Calculated properties

We ran r2SCAN on Mn2B (I4/mcm) (-1% biaxial strain in the (100) plane) (remark: without LO-TO splitting) and found that its highest-frequency Γ mode without LO–TO splitting is 653 cm^-1.

When tetragonal La4Cu4O4SSe3 (P4mm, #99) is calculated with r2SCAN, the lowest ω_opt(Γ) (< 0 if imaginary) is 62.67 cm^-1.

When tetragonal Sr2Ir2AlSi (P4mm, #99) (-4.5% biaxial strain in the (001) plane) is calculated with HSE06 (remark: without LO-TO splitting), the highest-frequency Γ mode without LO–TO splitting is 407 cm^-1.

We ran r2SCAN on monoclinic SnGe2Te6 (C2/c, #15) (remark: without LO-TO splitting) and found that its highest-frequency Γ mode without LO–TO splitting is 242 cm^-1.

When orthorhombic AgPS (Pnma, #62) (at 4.5 GPa) is calculated with WC, the DOS near EF (about ±0.4 eV) is 0.069 states/eV per atom.

When Si4As7N (R3) is calculated with vdW-DF2, the V/N is 20.2 Å^3/atom.

We ran r2SCAN on triclinic CuPbAsO4 (P-1, #2) (-0.75% biaxial strain in the (001) plane) and found that its V/N is 15.2 Å^3/atom.

When tetragonal CaSiO2S (P4mm, #99) is calculated with LAK, the E_f is -2.41 eV atom⁻¹.

We ran HSE06 on monoclinic Cu2Lu2STe3 (C2, #5) and found that its E_f is -1.10 eV atom⁻¹.

When tetragonal W2Ru3Al (P4/mmm, #123) is calculated with PBEsol (remark: without LO-TO splitting), the highest-frequency Γ mode without LO–TO splitting is 338 cm^-1.

When triclinic BaBS3 (P1, #1) is calculated with SevenNet-0 (machine-learned potential), the V/N is 26.4 Å^3/atom.

We ran PBEsol on tetragonal TiTa2Nb3 (P4/mmm, #123) (+1.5% uniaxial strain along [110]) and found that its V/N is 17.4 Å^3/atom.